Task: estimate the DD-r2SCAN result for Si on La's site next to interstitial O in hexagonal La2O3 [P-3m1] (in its lowest form at each charge) (remark: the pair may not be bound; not checked against measurements).
Answer: (2+/1+) thermodynamic transition level above the valence band edge 1.53 eV, d(ET − EV)/dp, +2/+1 level 10 meV/GPa and rate of change with pressure of EC − ET for the (+2/+1) level -7 meV/GPa

Task: estimate the DD-RSH-CAM result for carbon in an interstitial position (C_{i}) in dysprosium sesquioxide (Dy2O3) [Ia-3] (remark: a lower state may be missing; a charge may not be stable; the host's gap may be too wide; this method missed its lab check; 4f levels left out).
Answer: (1+/0) thermodynamic transition level above the valence band edge 4.57 eV, (1+/0) thermodynamic transition level below the conduction band edge 2.17 eV, (0/1-) thermodynamic transition level above the valence band edge 4.63 eV and (0/1-) thermodynamic transition level below the conduction band edge 2.10 eV

Task: estimate the r2SCAN with HSE06 band edges result for molybdenum in an interstitial position (Mo_{i}) in 3C-carborundum (remark: a lower state may be missing; less sure for a partly filled d or f shell; a charge may not be stable; an unsure finite-size correction).
Answer: (4+/3+) thermodynamic transition level above the valence band edge 0.14 eV and (4+/3+) thermodynamic transition level below the conduction band edge 2.08 eV

Q: What does DD-r2SCAN give for phosphorus on a lattice site neighboring arsenic on a lattice site (PGe–AsGe) in germanium (Ge) (lowest-energy configuration for each charge state) (remark: the pair may not be bound)?
A: The (1+/0) thermodynamic transition level above the valence band edge is 0.32 eV, the d(ET − EV)/dp, +1/0 level is -5 meV/GPa and the rate of change with pressure of EC − ET for the (+1/0) level is 54 meV/GPa.

Task: estimate the HSE06 hybrid DFT result for Sb on Al's site in α-Al2O3 [R-3c] (in its lowest form at each charge) (remark: not checked against measurements).
Answer: (0/1-) thermodynamic transition level above the valence band edge 6.82 eV, d(ET − EV)/dp, 0/-1 level 25 meV/GPa and rate of change with pressure of EC − ET for the (0/-1) level 27 meV/GPa

Task: estimate the HSE06 hybrid DFT result for a titanium atom occupying a hafnium lattice site neighboring a carbon atom occupying an oxygen lattice site (TiHf–CO) in m-hafnium(IV) oxide (lowest-energy configuration for each charge state) (remark: its two charges lie on unlike sites or axes; not checked against measurements).
Answer: (4+/2+) thermodynamic transition level above the valence band edge 2.32 eV

Task: estimate the rev-vdW-DF2 result for La_Pt in free-standing monolayer 1T-PtSe2 (remark: such values missed their lab check).
Answer: (1+/0) thermodynamic transition level above the valence band edge 0.03 eV, (1+/0) thermodynamic transition level below the conduction band edge 1.28 eV, charge-state transition energy E(+1/0) on the absolute vacuum scale -5.84 eV, (0/1-) thermodynamic transition level above the valence band edge 0.84 eV, (0/1-) thermodynamic transition level below the conduction band edge 0.47 eV and charge-state transition energy E(0/-1) on the absolute vacuum scale -5.02 eV

Task: estimate the DD-RSH-CAM result for cobalt in an interstitial position (Co_{i}) in gallium mononitride (GaN) (remark: a lower state may be missing; less sure for a partly filled d or f shell; this method missed its lab check).
Answer: (2+/1+) thermodynamic transition level above the valence band edge 2.27 eV and (2+/1+) thermodynamic transition level below the conduction band edge 1.37 eV

Task: estimate the r2SCAN with HSE06 band edges + a hydrogenic model with r2SCAN's band mass result for interstitial K in MgO [Fm-3m] (remark: a lower state may be missing; the host's gap may be too narrow).
Answer: (1+/0) thermodynamic transition level above the valence band edge 6.49 eV and (1+/0) thermodynamic transition level below the conduction band edge 0.05 eV

Task: estimate the rev-vdW-DF2 result for free-standing puckered SnS ML with O at one S site (remark: the same atoms are lower as another defect; such values missed their lab check).
Answer: (0/2-) thermodynamic transition level above the valence band edge 1.81 eV, (0/2-) thermodynamic transition level below the conduction band edge -0.30 eV and charge-state transition energy E(0/-2) on the absolute vacuum scale -2.98 eV

Q: What does r2SCAN+rVV10 with HSE06 band edges give for aluminum in an interstitial position (Al_{i}) in 2H-molybdenum(IV) telluride [P6_3/mmc] (remark: a lower state may be missing; a charge may not be stable)?
A: The (2+/1+) thermodynamic transition level above the valence band edge is 0.19 eV and the (2+/1+) thermodynamic transition level below the conduction band edge is 1.00 eV.

Q: What does HSE06 hybrid DFT give for Ga on Zr's site in Pb2ZrTiO6 [R3m] (remark: the host's gap is unsure; not checked against measurements)?
A: The (1+/1-) thermodynamic transition level above the valence band edge is 0.30 eV and the (1+/1-) thermodynamic transition level below the conduction band edge is 3.63 eV.

Q: What does HSE06 hybrid DFT give for an adatom of Se on free-standing monolayer 2H-WS2 (remark: such values missed their lab check)?
A: The (0/1-) thermodynamic transition level above the valence band edge is 2.70 eV, the (0/1-) thermodynamic transition level below the conduction band edge is -0.34 eV and the charge-state transition energy E(0/-1) on the absolute vacuum scale is -3.41 eV.

Task: estimate the HISS result for a gallium-site vacancy (VGa) in indium gallium zinc oxide (InGaZnO4) [P2/m] (cation-ordered cell, M = 1 μB at charge 0, M = 0 μB at charge -1) (remark: one charge is never the lowest (negative U); the same atoms are lower as another defect; this method missed its lab check).
Answer: (0/1-) thermodynamic transition level above the valence band edge 2.43 eV and (0/1-) thermodynamic transition level below the conduction band edge 1.61 eV

Task: estimate the r2SCAN+rVV10 with spin–orbit coupling result for S-substitutional H in freestanding ML GaS (remark: such values missed their lab check).
Answer: (1+/0) thermodynamic transition level above the valence band edge 1.26 eV, (1+/0) thermodynamic transition level below the conduction band edge 1.54 eV, charge-state transition energy E(+1/0) on the absolute vacuum scale -5.23 eV, (0/1-) thermodynamic transition level above the valence band edge 1.68 eV, (0/1-) thermodynamic transition level below the conduction band edge 1.12 eV and charge-state transition energy E(0/-1) on the absolute vacuum scale -4.81 eV

Q: What does HSE06 + a hydrogenic model with r2SCAN's band mass give for a tin atom occupying an aluminum lattice site (SnAl) in zinc-blende aluminum monophosphide (remark: this method missed its lab check)?
A: The (1+/0) thermodynamic transition level above the valence band edge is 2.23 eV and the (1+/0) thermodynamic transition level below the conduction band edge is 0.05 eV.

Task: estimate the r2SCAN+rVV10 result for scandium ad-atom on a single freestanding sheet of 2H-phase WSe2 (remark: the carrier is lower when delocalised; the same atoms are lower as another defect; such values missed their lab check).
Answer: (0/1-) thermodynamic transition level above the valence band edge 2.15 eV, (0/1-) thermodynamic transition level below the conduction band edge -0.45 eV and charge-state transition energy E(0/-1) on the absolute vacuum scale -3.19 eV

Task: estimate the r2SCAN+rVV10 result for NH on P's site in free-standing monolayer phosphorene (remark: such values missed their lab check).
Answer: (1+/0) thermodynamic transition level above the valence band edge -0.30 eV, (1+/0) thermodynamic transition level below the conduction band edge 1.33 eV, charge-state transition energy E(+1/0) on the absolute vacuum scale -5.50 eV, (0/1-) thermodynamic transition level above the valence band edge 0.78 eV, (0/1-) thermodynamic transition level below the conduction band edge 0.26 eV and charge-state transition energy E(0/-1) on the absolute vacuum scale -4.42 eV

Q: What does HSE06 hybrid DFT give for a single-atom Cl adsorbate on free-standing puckered SnSe monolayer (remark: such values missed their lab check)?
A: The (1+/1-) thermodynamic transition level above the valence band edge is 0.43 eV, the (1+/1-) thermodynamic transition level below the conduction band edge is 1.17 eV and the charge-state transition energy E(+1/-1) on the absolute vacuum scale is -4.34 eV.

Q: What does dielectric-dependent range-separated hybrid r2SCAN give for Cr_Zr in free-standing monolayer 1T-ZrS2 (remark: a shallow level, mostly set by the cell's size; depends on the cell's size; one charge is never the lowest in HSE06 (negative U); such values missed their lab check)?
A: The (0/1-) thermodynamic transition level above the valence band edge is 0.63 eV, the (0/1-) thermodynamic transition level below the conduction band edge is 2.23 eV and the charge-state transition energy E(0/-1) on the absolute vacuum scale is -6.88 eV.

Task: estimate the HISS result for an oxygen interstitial neighboring hydrogen in an interstitial position (O_{i}–H_{i}) in α-quartz silicon(IV) oxide [P3_221] (N↑ − N↓ equivalent to 1 μB at q = 0 and 0 μB at q = -1, higher-lying local minimum at q = 0) (remark: this method missed its lab check).
Answer: (0/1-) thermodynamic transition level above the valence band edge 3.41 eV and (0/1-) thermodynamic transition level below the conduction band edge 5.56 eV

Task: estimate the r2SCAN+rVV10 with spin–orbit coupling result for Ga-substitutional Se in freestanding ML GaSe (remark: such values missed their lab check).
Answer: (1+/0) thermodynamic transition level above the valence band edge 0.13 eV, (1+/0) thermodynamic transition level below the conduction band edge 2.44 eV, charge-state transition energy E(+1/0) on the absolute vacuum scale -5.93 eV, (0/1-) thermodynamic transition level above the valence band edge 0.96 eV, (0/1-) thermodynamic transition level below the conduction band edge 1.61 eV and charge-state transition energy E(0/-1) on the absolute vacuum scale -5.10 eV

Task: estimate the HSE06 hybrid DFT result for a mercury atom occupying a silicon lattice site (HgSi) in β-trisilicon tetranitride (overall spin moment 2 μB when the defect charge is 0, 1 μB when it is -1).
Answer: (0/1-) thermodynamic transition level above the valence band edge 0.90 eV and (0/1-) thermodynamic transition level below the conduction band edge 4.87 eV

Q: What does r2SCAN with HSE06 band edges give for W on Al's site in zinc-blende AlAs [F-43m] (remark: spin-orbit coupling matters here, and is left out; less sure for a partly filled d or f shell; a charge may not be stable)?
A: The (0/1-) thermodynamic transition level above the valence band edge is 2.06 eV and the (0/1-) thermodynamic transition level below the conduction band edge is 0.02 eV.

Q: What does r2SCAN with HSE06 band edges give for a chromium atom occupying an aluminum lattice site (CrAl) in ordered In0.125Al0.875N [Cm] (atomically ordered alloy, substitution at the 4b Wyckoff site, 4 neighbouring N atoms, average site–N distance 1.89 Å) (remark: less sure for a partly filled d or f shell; a charge may not be stable; an unsure finite-size correction; the host's gap may be too narrow; this method missed its lab check)?
A: The (3+/2+) thermodynamic transition level above the valence band edge is 0.09 eV and the (3+/2+) thermodynamic transition level below the conduction band edge is 4.44 eV.

Task: estimate the HSE06 hybrid DFT result for zinc in an interstitial position (Zn_{i}) in Y3Al5O12 garnet (remark: a lower state may be missing; the host's gap may be too narrow; this method missed its lab check).
Answer: (2+/0) thermodynamic transition level above the valence band edge 5.41 eV and (2+/0) thermodynamic transition level below the conduction band edge 0.88 eV

Task: estimate the r2SCAN with HSE06 band edges result for aluminum in an interstitial position (Al_{i}) in hafnium(IV) silicate (HfSiO4) [I4_1/amd] (remark: a lower state may be missing; the guest may have taken a host atom's site; the host's gap may be too narrow; the carriers probably lie mostly on the host's atoms).
Answer: (1+/1-) thermodynamic transition level above the valence band edge 5.58 eV and (1+/1-) thermodynamic transition level below the conduction band edge 1.66 eV

Task: estimate the r2SCAN+rVV10 result for an C atom at an interstitial site inside a suspended 1T-HfS2 monolayer (remark: the carrier is lower when delocalised; the same atoms are lower as another defect; such values missed their lab check).
Answer: (0/1-) thermodynamic transition level above the valence band edge 2.04 eV, (0/1-) thermodynamic transition level below the conduction band edge -0.41 eV and charge-state transition energy E(0/-1) on the absolute vacuum scale -4.67 eV

Task: estimate the rev-vdW-DF2 result for Se_ad on free-standing monolayer PdSe2 (pentagonal) (remark: such values missed their lab check).
Answer: (1+/0) thermodynamic transition level above the valence band edge -0.72 eV, (1+/0) thermodynamic transition level below the conduction band edge 2.11 eV, charge-state transition energy E(+1/0) on the absolute vacuum scale -6.32 eV, (0/1-) thermodynamic transition level above the valence band edge 1.67 eV, (0/1-) thermodynamic transition level below the conduction band edge -0.28 eV and charge-state transition energy E(0/-1) on the absolute vacuum scale -3.93 eV

Task: estimate the r2SCAN with HSE06 band edges result for a silicon atom occupying an oxygen lattice site (SiO) in ordered Hf0.5Zr0.5O2 [P-1] (chemically ordered alloy, 2i lattice site, neighbour shell of 1 Hf, 2 Zr and 1 O with mean radius 2.20 Å) (remark: an unsure finite-size correction; the host's gap may be too narrow).
Answer: (6+/4+) thermodynamic transition level above the valence band edge 2.48 eV, (6+/4+) thermodynamic transition level below the conduction band edge 2.89 eV, (4+/2+) thermodynamic transition level above the valence band edge 3.26 eV and (4+/2+) thermodynamic transition level below the conduction band edge 2.11 eV

Q: What does DD-r2SCAN give for a silicon-site vacancy (VSi) in zinc-blende Si0.5Ge0.5 [F-43m] (ordered alloy, lowest-energy configuration for each charge state) (remark: the spin is unsure; not checked against measurements)?
A: The (1+/0) thermodynamic transition level above the valence band edge is 0.14 eV, the d(ET − EV)/dp, +1/0 level is -58 meV/GPa and the rate of change with pressure of EC − ET for the (+1/0) level is 42 meV/GPa.

Q: What does dielectric-dependent range-separated hybrid r2SCAN give for an adatom of Al on free-standing monolayer InSe (remark: the defect holds the carrier little better than the perfect sheet does; a charge is only barely stable; such values missed their lab check)?
A: The (2+/1+) thermodynamic transition level above the valence band edge is 0.31 eV, the (2+/1+) thermodynamic transition level below the conduction band edge is 2.87 eV and the charge-state transition energy E(+2/+1) on the absolute vacuum scale is -6.64 eV.